{"compound": "Ga2ScB3N6", "space_group": "P-62m", "method": "HSE06+D3", "ρ [g cm⁻³]": 2.964, "⟨d_NN⟩ [Å]": 1.712, "cell parameter a [Å]": 5.176, "unit-cell parameter c [Å]": 7.266, "⟨d⟩ from the Sc site to its 3 NNs [Å]": 1.825}
{"compound": "Bi1 Cs1 H1", "space_group": "C2/m", "method": "DFT (r2SCAN)", "ρ [g cm⁻³]": 5.068, "⟨d_NN⟩ [Å]": 2.273, "cell parameter a [Å]": 13.66, "b-axis length [Å]": 6.112, "unit-cell parameter c [Å]": 5.383, "conventional unit-cell parameter β [°]": 91.49}
{"compound": "Re1 V8", "space_group": "I4/mmm", "method": "DFT (PBEsol)", "ρ [g cm⁻³]": 8.380, "⟨d_NN⟩ [Å]": 2.553, "cell parameter a [Å]": 8.916, "unit-cell parameter c [Å]": 2.960, "d_avg (V site to first-shell neighbours) [Å]": 2.679}
{"compound": "CaAgAs", "space_group": "I41md", "method": "DFT (r2SCAN)", "ρ [g cm⁻³]": 5.267, "⟨d_NN⟩ [Å]": 2.761, "cell parameter a [Å]": 4.244, "unit-cell parameter c [Å]": 15.61, "shortest interatomic distance involving Ag [Å]": 2.527}
{"compound": "Co2 O5 Sr2", "space_group": "P4/mmm", "method": "DFT (r2SCAN)", "ρ [g cm⁻³]": 5.500, "⟨d_NN⟩ [Å]": 2.070, "cell parameter a [Å]": 3.821, "unit-cell parameter c [Å]": 7.715, "⟨d⟩ from the Co site to its 5 NNs [Å]": 1.921}
{"compound": "Cd7S3Te4", "space_group": "R3m", "method": "DFT (r2SCAN)", "ρ [g cm⁻³]": 5.362, "⟨d_NN⟩ [Å]": 2.664, "cell parameter a [Å]": 4.431, "unit-cell parameter c [Å]": 76.13, "⟨d⟩ from the Cd site to its 4 NNs [Å]": 2.721}
{"compound": "Hf2 Ta1 W6", "space_group": "C2/m", "method": "DFT (r2SCAN)", "ρ [g cm⁻³]": 17.78, "⟨d_NN⟩ [Å]": 2.760, "cell parameter a [Å]": 13.34, "b-axis length [Å]": 4.553, "unit-cell parameter c [Å]": 5.394, "conventional unit-cell parameter β [°]": 110.6}
{"compound": "VTi2NbO8", "space_group": "Cmm2", "method": "DFT (r2SCAN)", "ρ [g cm⁻³]": 4.743, "⟨d_NN⟩ [Å]": 1.949, "cell parameter a [Å]": 6.525, "b-axis length [Å]": 6.565, "unit-cell parameter c [Å]": 6.008, "⟨d⟩ from the Ti site to its 6 NNs [Å]": 1.970}